DFT results

With r2SCAN + a Boltzmann-Landauer line model, we obtain for a polycrystalline C11b WSi2 interconnect line with no liner (2:1 depth:width trench, 295 K, diffuse surface scattering, grain length = wire width) (remark: not checked against measurements; some of the line model's inputs missed their lab checks; the grain boundaries' resistance may depend on the cell; the grain boundaries' resistance may not be converged; another form of a grain boundary would change it) a ρ (W = 8 nm trench) of 288 μΩ·cm, a ρ (W = 10 nm trench) of 233 μΩ·cm, a ρ (W = 15 nm trench) of 159 μΩ·cm, a ρ (W = 20 nm trench) of 122 μΩ·cm and a ρ (W = 50 nm trench) of 55.1 μΩ·cm.